{"compound": "CaC6", "space_group": "R-3m", "method": "r2SCAN meta-GGA", "G-modulus [GPa]": 112, "elastic modulus (E) [GPa]": 276}
{"compound": "La2SiP2S2", "space_group": "Imma", "method": "r2SCAN meta-GGA", "G-modulus [GPa]": 28, "elastic modulus (E) [GPa]": 76}